Rh2Pt (space group I4/mmm) by PBEsol → energy of formation 0.0 eV per atom